Within DFT (r2SCAN), Cl substituting for Co at the Σ9 (221)[1-10] symmetric tilt grain boundary in fluorite CoSi2 (0.79 solute atoms/nm²) is found to have a minimum Cl–Si separation of 2.33 angstrom, a Bader charge on the chlorine solute of -0.88 e and a GB expansion along the plane normal, referenced to the clean GB of 0.08 angstrom.
Within DFT (r2SCAN), substitutional Cl on the Mo site at the (112)[1$\bar{1}$0] symmetric tilt grain boundary of C11b MoSi$_2$ (4.89 solute atoms/nm²) (remark: the solute changed the boundary's structure) is found to have a minimum Cl–Si separation of 2.16 angstrom, a minimum Cl–Mo separation of 2.56 angstrom, a Bader charge on the chlorine solute of -0.80 e and a GB expansion along the plane normal, referenced to the clean GB of 0.99 angstrom.